According to DFT-PBEsol, the band of the torsion of OH bonded to Si (one mode per cell) at the reacting site before the step Hf-O-H* + GaMe3 → Hf-O-GaMe2* + CH4 (earlier: HfCl4 binds at O-H and loses Cl as HCl, then H2O replaces the grafted group's Cl with OH, releasing HCl (three times)) on (101) surface of α-cristobalite SiO₂ with 4.9 Q³ silanols/nm² (1.6 nm² surface cell) (remark: such values missed their lab check in r2SCAN+rVV10) has a harmonic wavenumber of 870 cm-1.